{"formula": "BiZrIrO6", "sg": "No. 163", "xc": "r²SCAN", "mean spins with what they induce (Ir) [μB]": 1.98}